First-principles data

GGA-PBEsol gives In2Al3P3As2 (space group R3m, rhombohedral) a K0 of 72 GPa. DFT-LDA gives KBC (space group P6_3/mmc, hexagonal) a K0 of 133 GPa. GGA-PBEsol gives the Sr-Ag-Al compound SrAg2Al (space group R-3m, rhombohedral) a K0 of 49 GPa. MACE-MPA-0 (machine-learned potential) predicts that yttrium chromium indium nitride (Y6Cr2InN3) (space group C2/m, monoclinic) (remark: not the ground state) has a K0 of 66 GPa. SevenNet-0 (machine-learned potential) gives CoNi2Pt3Cu6 (space group C2/m) a K0 of 193 GPa. PET-MAD-S 1.6 (machine-learned potential) gives LiBaBi (space group P-6m2) a K0 of 24 GPa. HSE gives Hf4Nb4ZnIn (space group Cmmm) a K0 of 128 GPa. GGA-PBEsol gives Hf2Ti2CN2 (space group Imm2) a K0 of 228 GPa.